Computed values

Adsorbed atomic O on the (111) surface of cobalt (Fm-3m) (unreconstructed stepped (332) surface, 11.3 Å wide terraces, close-packed B steps with triangular microfacets, O adsorbed in fcc hollows at the terrace center every 7.3 Å parallel to the step, each bound to 3 terrace Co) was studied in RPBE on rescaled PBEsol geometries (remark: not checked against measurements), where its energy relative to its best terrace site equals 0.07 eV.
Within GGA-PBEsol, adsorbed atomic C on the (111) surface of aluminum (Fm-3m) (unreconstructed, B step (close-packed, triangular microfacet), vicinal (332), terrace width 13.1 Å, 1 C per 8.5 Å of step, C at the step bonded to 1 terrace, 1 step-edge and 2 step-foot Al) (remark: not checked against measurements; sensitive to the k-mesh) is found to have an energy relative to its best terrace site of -0.22 eV.
Adsorbed atomic F on the (110) surface of RuAl (Pm-3m) (unreconstructed, with the step along [1-11], on the vicinal (5 4 -1) surface with terraces 10.9 Å wide, one F per 10.3 Å of step, with F in the terrace's middle, bonded to 1 Al of the terrace and 1 Ru of the terrace) was studied in GGA-PBEsol (remark: not checked against measurements), where its energy relative to its best terrace site (the lower of its 2 distinct values) equals 0.01 eV and its energy relative to its best terrace site (the higher of its 2 distinct values) equals 0.02 eV.